formula; case; method; remark; result
few-layer WS2 (N = 3, stacking order AbA BcB CbC); stacking order: bottom → top, anions: uppercase; LDA; not checked against measurements; "difference in mean electrostatic potential at the atomic sites (layer 2 minus layer 1, counted from the bottom) -66.5 mV; difference in mean electrostatic potential at the atomic sites (layer 3 minus layer 2, counted from the bottom) -13.0 mV"
tetragonal (P42/nmc) ZrO2 doped with 6.25 at.% Ti (cation basis); Zr30Ti2O64 SQS supercell, one configuration, matched to the polar phase's (111) plane at -3% biaxial strain, own lowest-energy orientation; r2SCAN+rVV10; "this method missed its lab check; the tetragonal cell is distorted, and is tetragonal only on average"; "orientationally averaged static dielectric constant, clamped cell 32.9; static κ normal to the film at fixed strain, fourfold axis about 55° off the film normal 34.6; minimum principal value of the static relative permittivity tensor at fixed strain 16.9; median principal value of the static relative permittivity tensor, constant strain 37.1; highest principal static k value at fixed strain 44.7"
B-doped wurtzite GaN with B on 4.17% of cation sites; (0001) film, -1% epitaxial strain, one Ga46B2N48 SQS supercell; r2SCAN+rVV10; not checked against measurements; kt² 0.9 %
InGaZnO4 (amorphous, quench rate = 3 K/ps); O atom (bonded to 2 Ga and 1 Zn at 1.80 to 1.99 Å), pristine structure from quench run 4; r2SCAN with semicore states; "such values missed their lab check; a learned potential made the glass"; C_Q (e²qQ/h) of ¹⁷O 5.21 MHz
complex of a Ga vacancy and added H near the a-Al2O3/a-InGa3Zn2O8 heterointerface; z = 2.2 Å into amorphous InGa3Zn2O8, with z = 0 at interface 1; HSE06; "one site in one model; the defect moves or rebonds away from this site; not checked against measurements"; E_b (positive if bound) vs. interstitial H 5.5 Å into amorphous InGa3Zn2O8, E_F at the conduction band minimum of amorphous InGa3Zn2O8 0.71 eV
amorphous SiO2 with a free OH density of 1.4 nm⁻²; etch step (*O)3SiF + HF(g) → (*O)2SiF2 + *OH (HF breaking the Si-O back bond, with a neighbouring group of the surface as the proton's relay), site: Si, initial bonds: F 1.58 Å, O 1.62 Å, O 1.64 Å, O 1.66 Å, bond broken: 1.62 Å, cell area: 1.45 nm²; r2SCAN+rVV10; "one patch of a glass that a learned potential made; one site of one small amorphous model; the surface is metastable, as it has a lower form; charges from the smooth valence density"; net Bader charge on the atoms originating from the gas, with the products adsorbed -0.17 e
dissociation of adsorbed SiHI3 into adsorbed SiI3 and an adsorbed H atom on Ni-terminated δ-Ni2Si(100) (axes b < a < c); -; harmonic transition-state theory on optB88-vdW//rev-vdW-DF2; "the same calculation in rev-vdW-DF2 missed its lab check on barriers; it probably has a faster way to split"; "200 °C forward rate constant, log10(k/s⁻¹) 12.9; 300 °C forward rate constant, log10(k/s⁻¹) 13.0; 400 °C forward rate constant, log10(k/s⁻¹) 13.0; base-10 logarithm of the per-site reverse rate constant in s⁻¹ at 300 °C and unit coverages 7.7; log10 γ at 300 °C, γ = reaction probability per gas-surface collision 0.0"
aqueous Ge-O scission with HF as the etching species (GeF3-OGe(OH)3 cluster for GeO2); 3 added explicit waters, c(etchant) = 1 mol/L, along the associative path; PBE0-D3(BJ)/SMD//B3LYP-D4; this method missed its lab check; "Gibbs free energy of the fifth transition state (Ge–O bond cleavage) relative to the separated reactants at 25 °C -15.2 kJ mol⁻¹; G_rel of the product complex (25 °C, reference: infinitely separated reactants) -48.7 kJ mol⁻¹"
otherwise H-terminated Si(001)-2×1; "band of the wag of GeH2 bonded to two Si (mixed with the twist of GeH2 bonded to two Si; one mode per cell) at the reacting site before the step Cl* + H* → HCl(g) (with one atom from each of two neighbouring top atoms that aren't dimerised (SiH-Cl and GeH-H); each site atom also has an outer H), 2.4 nm² surface cell"; PBEsol; "not checked against measurements; rough, from few k-points"; in-plane IR intensity per cell (x + y) 420 km/mol
amorphous SiO2 on amorphous InGaZnO4 (model 2); "Zn atom (bonded to 4 O at 1.97 to 2.06 Å; 2.5 Å from the defect's centre; 2.1 Å into the amorphous InGaZnO4 from the interface) at interstitial H (charge +1; 0.1 Å into the amorphous InGaZnO4 from the interface) in a stack"; HSE06 ΔSCF; "atoms' shifts narrowly missed their lab check; one small model of the interface"; Zn 2p XPS peak shift toward higher binding energy from the average position inside the amorphous InGaZnO4 before the defect is introduced 1.47 eV
amorphous HfO2 surface bearing 6.7 OH groups per nm²; "bis(ethylcyclopentadienyl)ruthenium adsorbed on a full inhibitor layer of ethanol (bound by EtOH + OH* → C2H5O* + H2O; 5.9 per nm²), less one molecule per cell,, 1.19 nm² surface unit cell, gas-phase pressure of 10 Pa"; transition-state theory on ωB97M-V//r2SCAN+rVV10; "not checked against measurements; one patch of a glass that a learned potential made; with estimated vibrations"; log10 of the equilibrium fractional coverage of the molecular (non-dissociated) precursor state at 250 °C, ignoring its reactions -5.2
(Al + F)-doped rutile TiO2 (8-f.u. cell, 1 Ti replaced with Al, 1 O replaced with F); pseudomorphic (101) film on MoO2, lowest-energy arrangement identified, space group P1, parent rutile axes, single-domain constant-strain response at 0 K; PBEsol; "the same calculation in r2SCAN+rVV10 missed its lab check; functionals disagree on how polar it is; for one orientation of the dopants; the cell is polar, so this may be a frozen ferroelectric's response; r2SCAN+rVV10 missed a lab check of how strain shifts anatase's soft mode; undoped rutile TiO2 comes out much too soft"; "electric-field-induced polarisation at 1 MV/cm along the softer of the two film-normal directions 9.42 μC/cm²; electrostatic energy density stored at 1 MV/cm in the dielectrically softer direction along the film normal 4.88 J/cm³"